A freestanding 3.11-nm-thick (110)-oriented thin film of Al2Cu (I4/mcm, no. 140) (29 atomic layers, both faces Al-terminated and cut 1.35 Å above the next Al layer, with 4.9 O atoms/nm² adsorbed in an ordered layer on the top face, 300 K, current along [1-1-1]) was studied in r2SCAN (remark: not checked against measurements), where its ballistic conductance normalised to width equals 23.9 G₀/nm, its area-normalized ballistic conductance equals 0.596 ×10¹⁵ S/m², its area-normalized ballistic conductance relative to bulk equals 0.624, its conductivity relative to bulk at the same constant relaxation time equals 0.446 and its G_bal/G_bal,clean along the same crystal direction equals 0.756.

The reaction Si-O + CH3OH → Si-OCH3 + H-O of one molecule with one Si-O bond in amorphous organosilica (SiCOH) with a quarter of its siloxane linkages replaced by Si-CH2-Si (represented by Si32C16O48H32) (at one 1.62 Å bond picked as typical, with the attacked Si bonded to 4 O, and the leaving O to 2 Si at an angle of 128° to the bond) was studied in r²SCAN+rVV10 (remark: this method missed its lab check on reaction energies; the glass is a bond-switching model), where its reaction free energy (25 °C, 1 bar of each gas) equals 1.72 eV, its reaction free energy (400 °C, 1 bar of each gas) equals 2.40 eV and its reaction free energy (900 °C, 1 bar of each gas) equals 3.25 eV.

A surface O atom (bonded to H and Si, and to Fe of the adsorbate; 0.1 Å above the adsorbate-free surface's top heavy atom) beside the adsorbed product of the step O-Fe(C5H5)* + H2S → O-Fe(SH)* + CpH (earlier: FeCp2 binds at O-H and loses Cp as CpH) on (101)-oriented α-cristobalite SiO2 with a single-silanol surface concentration of 4.9 × 10¹⁴ cm⁻² (coverage 0.61 per nm²) was studied in PBEsol ΔSCF on r²SCAN+rVV10 geometries (remark: its lab check passed, but had no case like this; the product may have lower forms), where its O 1s BE (vs. E_vac of the adsorbate-free surface, one-point calibration to experiment) equals 540.00 eV and its O 1s binding energy shift relative to the substrate peak equals 2.05 eV.

Within r²SCAN+rVV10, the reaction PH2C(CH3)3(g) → PHC(CH3)3* + H* (dissociative adsorption; PHC(CH3)3 goes to the Si rest atom and H to the Si adatom) at an adatom and the nearest rest atom (bare Si and bare Si) on clean Si(111)-(2×2) adatom reconstruction (1.54 nm² cell) (remark: the path was followed in a higher electronic state; the surface has already gained unpaired spins) is found to have a zero-point energy correction to the activation energy from the adsorbed state of -0.11 eV and a ΔE_ZPE of adsorption, prior to reaction of 0.04 eV.

Within r²SCAN on HSE06 geometries, the complex formed by a calcium-on-gallium substitution and a chlorine-on-oxygen substitution in β-Ga2O3 (C2/m, no. 12) (charge +1, spin 1/2, on the O site with 3 Ga at a mean 1.91 Å and the Ga site with 6 O at a mean 2.00 Å, about C1 symmetry, nucleus: Ga with 4 O at 1.81 to 1.91 Å, 1.91 Å from the atom with the most spin) (remark: the isotropic part lacks core polarization; in a test radical the isotropic part was over 25% off the all-electron value) is found to have an isotropic hyperfine parameter a(⁶⁹Ga) of -81.7 MHz and a ⁶⁹Ga anisotropic hyperfine parameter b (A∥ = a + 2b) of 1.83 MHz.

A Zn atom (with a share of the trapped electrons; neighbours O at 1.96, 1.99 and 2.08 Å; nearest metal Zn at 2.48 Å; 1.87 Å from the defect) at an O vacancy (charge 0; the missing O was bonded to 4 Zn; nearest metals Zn at 1.5 Å, Zn at 1.5 Å, Zn at 1.9 Å, Zn at 2.4 Å and Zn at 3.4 Å) in amorphous Ga-Zn-O with Ga:Zn = 1:5 was studied in r²SCAN ΔSCF (remark: not checked against measurements; a learned potential made the glass), where its Zn 2p BE shift vs. mean Zn BE of the defect-free film equals 0.37 eV.

Within HSE06, a niobium-on-lanthanum substitution in cubic La2O3 (Ia-3, no. 206) (on the 24d site with 6 O neighbours at a mean 2.45 Å) is found to have a highest stable charge state of 2 e.

Within PBEsol, the band of the Al-Cl stretch of Cl bonded to Al (mixed with the Zn-O stretch of O bonded to Al and two Zn; one mode per cell) at the reacting site after the step O-H* + O-AlCl2* → (O)2AlCl* + HCl (earlier: AlCl3 monomer binds at O-H and loses Cl as HCl) on amorphous InGaZnO4 with 6.9 OH per nm² (1.2 nm² cell) (remark: not checked against measurements; one small patch, and a learned potential made the glass; other bonds also changed, which the equation doesn't show; the product may have lower forms; less sure, as it couples to atoms that were held) is found to have an IR intensity per cell with the field normal to the surface of 20 km/mol.

Within r2SCAN, an O atom (bonded to 2 In, 1 Ga and 1 Zn; 3.36 Å from the defect) at an O vacancy (charge 0; the missing O was bonded to 1 In and 2 Ga; nearest metals Ga at 1.6 Å, In at 1.7 Å, Ga at 2.2 Å, Zn at 2.9 Å and In at 3.1 Å) in non-crystalline In–Ga–Zn oxide with [In]:[Ga]:[Zn] = 2:3:1 (remark: such values missed their lab check; a learned potential made the glass; the sign means little, as η is near 1) is found to have a C_Q(¹⁷O) of 2.01 MHz and an electric-field-gradient (EFG) asymmetry η of 0.93.

Within HISS, F on O's site next to a vacancy of In in bixbyite In2O3 (Ia-3) (on the In site with 6 O neighbours at a mean 2.19 Å, net spin 2 μB at charge +2 and 1 μB at charge +1) (remark: the same atoms are lower as another defect; this method missed its lab check) is found to have a trap level E_t − E_v (2+/1+) of 1.13 eV and a trap depth E_c − E_t (2+/1+) of 2.42 eV.

Within r²SCAN+rVV10, WSe2 (P63/mmc) (2H polytype, in tension along [10-10], other stresses relaxed) (remark: not checked against measurements) is found to have an engineering tensile strain at peak stress of 27.5 %.

A surface Al atom (bonded to 9 Al, and to Hf of the adsorbate; 0.1 Å above the adsorbate-free surface's top heavy atom; one of 2 alike) beside intact adsorbed Hf(NEtMe)4 on pristine aluminum (111) substrate (coverage 0.69 per nm²) was studied in r²SCAN+rVV10, where its smallest bond length d(Al–Al) equals 2.81 Å, its longest Al–Al bond length equals 2.90 Å and its substrate–adsorbate bond distance d(Al–Hf) equals 3.23 Å.

Within LAK with a full core hole on r²SCAN geometries, an O atom (neighbours Zn at 1.99 Å (which has 4 O), In at 2.16 Å (6 O), Ga at 2.18 Å (5 O), In at 2.23 Å (6 O)) in amorphous In-Ga-Zn oxide (In:Ga:Zn = 1:2:1) (defect-free, quenched sample 5, 1 eV broadening, energy scale calibrated to ZnO's measured peak) (remark: such values missed their lab check; a learned potential made the glass) is found to have an oxygen K-edge XAS onset (0.25 Mb cross-section threshold) of 531.65 eV, an O K-edge XAS centroid (528–548 eV) of 538.11 eV, a location of the 1st of 2 maxima in the O K-edge absorption cross-section of 534.1 eV and an O K-edge photoabsorption peak location (no. 2 of 2) of 538.4 eV.

Within PBEsol on HSE06 geometries, the complex formed by a boron-on-aluminum substitution and a calcium-on-aluminum substitution in 2H-AlN (charge +1, spin 1, about C1 symmetry, nucleus: Al with 4 N at 1.87 to 1.90 Å, 4.31 Å from the atom with the most spin) is found to have a ²⁷Al C_Q of 5.30 MHz and a net spin within the atom's Voronoi cell of -0.001 electrons.

the Ni impurity in a Σ3(110) twist boundary of BCC Mo (substituting for Mo, 1.19 solute atoms per nm²) was studied in r²SCAN + Landauer transport (remark: this method missed its lab check on pure metals' clean boundaries; may not be converged), where its change in specific resistance relative to the clean grain boundary equals 0.048 fΩ m², its specific resistance equals 0.808 fΩ m², its electron reflection coefficient R (mean) equals 48.3 % and its conductance per area from the Landauer formula equals 0.5980 ×10¹⁵ S/m².

An O atom (bonded to 4 In; 3.98 Å from the defect) at interstitial H (charge +1; as a hydroxyl; nearest metals Zn at 2.4 Å, In at 2.6 Å, Zn at 2.8 Å, In at 2.9 Å and In at 2.9 Å) in amorphous In-Zn oxide (In:Zn = 2:1) was studied in r2SCAN (remark: not checked against measurements; a learned potential made the glass; without the cell's charged background, about 0.2 eV higher per unit of positive charge; with the core hole its sign may differ), where its O 1s binding energy shift in the initial-state approximation, relative to the O mean in the pristine film equals 0.38 eV and its initial-state oxygen 1s core-electron binding energy minus that of the same atom without the defect equals 0.08 eV.